First-principles data

H interstitial in low-density amorphous InGaZnO4 (4.75 g/cm³), charge -1, with H bonded to In at 1.72 Å, and 2.78 Å from the nearest O / r2SCAN (remark: a learned potential made the glass; this method's wavenumbers just missed their lab check) / ω_max of H (harmonic): 1806 1/cm / QB(H): -0.33 e
O vacancy holding one H in amorphous In-W oxide (In:W = 14:1), charge +1, with H bonded to In at 1.82 Å, In at 1.84 Å, In at 2.41 Å, and 2.41 Å from the nearest O / r2SCAN (remark: a learned potential made the glass; this method's wavenumbers just missed their lab check) / ω_max of H (harmonic): 1789 1/cm / QB(H): -0.44 e
one H substituting for O in amorphous In-Ga-Zn oxide (In:Ga:Zn = 3:2:1), charge -1, with H bonded to In at 1.77 Å, and 2.64 Å from the nearest O / r2SCAN (remark: a learned potential made the glass; this method's wavenumbers just missed their lab check) / ω_max of H (harmonic): 1597 1/cm / QB(H): -0.42 e
interstitial hydrogen in amorphous indium gallium zinc oxide (In:Ga:Zn = 2:1:2), charge -1, with H bonded to Ga at 1.69 Å, In at 1.94 Å, and 2.27 Å from the nearest O / r2SCAN (remark: a learned potential made the glass; this method's wavenumbers just missed their lab check) / ω_max of H (harmonic): 1537 1/cm / QB(H): -0.48 e
interstitial hydrogen in amorphous indium gallium zinc oxide (In:Ga:Zn = 1:1:2), charge -1, with H bonded to Zn at 1.71 Å, Ga at 1.74 Å, and 2.51 Å from the nearest O / r2SCAN (remark: a learned potential made the glass; this method's wavenumbers just missed their lab check) / ω_max of H (harmonic): 1378 1/cm / QB(H): -0.45 e
interstitial hydrogen in amorphous indium gallium zinc oxide (In:Ga:Zn = 10:1:1), charge -1, with H bonded to In at 1.79 Å, In at 1.89 Å, and 2.50 Å from the nearest O / r2SCAN (remark: a learned potential made the glass; this method's wavenumbers just missed their lab check) / ω_max of H (harmonic): 1796 1/cm / QB(H): -0.43 e
interstitial H in amorphous In-Zn oxide (In:Zn = 1:1), charge -1, with H bonded to In at 1.80 Å, Zn at 1.90 Å, and 2.70 Å from the nearest O / r2SCAN (remark: a learned potential made the glass; this method's wavenumbers just missed their lab check) / ω_max of H (harmonic): 1536 1/cm / QB(H): -0.40 e
O vacancy holding one H in amorphous Ga-Zn oxide (Ga:Zn = 2:1), charge -1, with H bonded to Ga at 1.63 Å, Zn at 1.65 Å, and 2.55 Å from the nearest O / r2SCAN (remark: a learned potential made the glass; this method's wavenumbers just missed their lab check) / ω_max of H (harmonic): 1917 1/cm / QB(H): -0.45 e
interstitial hydrogen in amorphous indium gallium zinc oxide (In:Ga:Zn = 1:3:6), charge -1, with H bonded to Zn at 1.67 Å, Ga at 1.92 Å, Zn at 2.11 Å, and 2.25 Å from the nearest O / r2SCAN (remark: a learned potential made the glass; this method's wavenumbers just missed their lab check) / ω_max of H (harmonic): 1633 1/cm / QB(H): -0.51 e
interstitial H in amorphous In-Ga-Zn oxide (In:Ga:Zn = 1:1:4), charge -1, with H bonded to In at 1.80 Å, In at 2.05 Å, and 2.53 Å from the nearest O / r2SCAN (remark: a learned potential made the glass; this method's wavenumbers just missed their lab check) / ω_max of H (harmonic): 1611 1/cm / QB(H): -0.43 e
interstitial H in amorphous In-Ga-Zn oxide (In:Ga:Zn = 1:3:2), charge -1, with H bonded to Ga at 1.54 Å, and 2.44 Å from the nearest O / r2SCAN (remark: a learned potential made the glass; this method's wavenumbers just missed their lab check) / ω_max of H (harmonic): 1980 1/cm / QB(H): -0.40 e
O vacancy holding one H in amorphous In-Ga oxide (In:Ga = 1:2), charge +1, with H bonded to Ga at 1.71 Å, In at 2.04 Å, In at 2.34 Å, and 2.40 Å from the nearest O / r2SCAN (remark: a learned potential made the glass; this method's wavenumbers just missed their lab check) / ω_max of H (harmonic): 1408 1/cm / QB(H): -0.49 e